At the HSE06 on r2SCAN geometries level, an In atom (bonded to 5 O; 2.89 Å from the defect) at interstitial H (charge -1; as H on metal; nearest metals In at 1.8 Å, In at 2.0 Å, In at 2.9 Å, Zn at 3.0 Å and Zn at 3.0 Å) in amorphous indium gallium zinc oxide with an atomic ratio of In:Ga:Zn = 1:1:2 (remark: such values missed their lab check, which had only other elements; a learned potential made the glass; usually not the lowest form at this charge; includes a lasting rearrangement of the glass) shows a ¹¹⁵In quadrupolar coupling constant C_Q of -149 MHz. At the rev-vdW-DF2 level, the formation of SiF₂* and an adsorbed hydrogen atom from SiHF₂* on silicon-terminated C49-type TiSi₂(021) (Miller indices for a < c < b) (remark: this method missed its lab check; the barrier may be too low, as DFT didn't follow the whole path) shows an E_TS − E_IS, with the adsorbed reactant as initial state of 0.51 eV. According to RPBE on rescaled PBEsol geometries, the A step (close-packed, with a square microfacet) on the (111) surface of CoSi2 (fluorite structure, unreconstructed, terrace ending in a whole Si-Co-Si layer, one layer high, from the vicinal (113) surface with terraces 5.4 Å wide, third lowest-energy edge termination in PBEsol at midway chemical potentials, whose least coordinated atom is Co with 4 neighbours, with 1 fewer Si atom per period than the crystal and its terraces would have) (remark: the same calculation in r2SCAN+rVV10 missed its lab check) has a step-edge formation energy per repeat (Δμ at the centre of the window between the elemental limits) of 1170 meV, a step line energy at the midpoint of the chemical potential range bounded by the pure elements of 307.2 meV/Å, a formation energy per step period at the chemical potential of elemental cobalt of 852 meV and a formation energy per step period at the chemical potential of elemental silicon of 1488 meV. At the GGA-PBEsol level, a 5-atom silver nucleus on the graphene surface (no reaction with the surface) (remark: the same calculation in r2SCAN+rVV10 missed its lab check) shows an energy of the heaped or upright form less the flat-lying form of -0.14 eV. According to RPBE, a Si dangling bond (backed by two N and one O) near the interface of Si4O5N2 on Si(001) (1.9 Å into the amorphous Si4O5N2 from interface 1, total charge 0, reaction: Si-H + H′2 → Si-H′ + HH′) (remark: one path at one site in one model; not checked against measurements) has a relative energy of the initial configuration (zero: neutral passivated defect alone + gaseous H₂) of 0.19 eV, an energy of the transition state with respect to a lone neutral passivated site and a free H₂ molecule of 2.90 eV and an E_FS relative to isolated neutral passivated site + H₂(g) of 0.12 eV. According to HISS, a Ga dangling bond (backed by three N) with added OH near the interface of SiO2 on the polar faces of GaN (0.7 Å deep in GaN, interface 1, Ga-face (0001) GaN/SiO₂) (remark: one site in one model; the site was built around H, so may be tight; a lower structure may be missing; the defect moves or rebonds away from this site; not checked against measurements) has a passivation reaction energy (negative if exothermic) exchanging atoms with O2 molecules and H2 molecules (Fermi level at mid-gap of GaN) of -4.11 eV and a passivation reaction energy (negative if exothermic) from H2O, releasing 1/2 H2 (Fermi level at mid-gap of GaN) of -1.35 eV. At the transition-state theory on r2SCAN+rVV10 level, the reaction O-H* + Hf(NMe2)4 → O-Hf(NMe2)3* + HNMe2 (Hf(NMe2)4 = tetrakis(dimethylamido)hafnium) on hydroxylated wurtzite ZnO(0001), with 5.6 bridging OH per nm² (1.08 nm² cell, gas at 10 Pa) (remark: this method missed its lab check on sticking probabilities; crowded by its periodic images; includes a rearrangement of the surface; the polar slab has an unscreened field) shows a log10 of the net rate per site in s⁻¹ at 150 °C, for this reaction in the absence of competing ones of 4.1, a log10 of the net rate per site in s⁻¹ at 250 °C, for this reaction in the absence of competing ones of 4.1, a log10 of the net rate per site in s⁻¹ at 350 °C, for this reaction in the absence of competing ones of 4.0 and a log10 of the net rate per site in s⁻¹ at 450 °C, for this reaction in the absence of competing ones of 4.0. At the HSE06 ΔSCF on r2SCAN geometries level, an O atom (of a hydroxyl; neighbours Ga at 1.93 Å (which has 4 O), Zn at 2.03 Å (5 O); H at 0.968 Å; 0.97 Å from the defect) at interstitial H (charge -1; as a hydroxyl; nearest metals Ga at 2.4 Å, Zn at 2.5 Å, In at 3.1 Å, Ga at 3.4 Å and Zn at 3.6 Å) in low-density non-crystalline InGaZnO₄ (mass density 5.53 g/cm³) (remark: a learned potential made the glass; metals trap two of the electrons, and in HSE06 such forms are almost never as stable as charge +1; includes a lasting rearrangement of the glass; without the cell's charged background, about 0.2 eV higher per unit of positive charge) shows an O 1s binding energy relative to the average for oxygen in the defect-free film of 2.13 eV.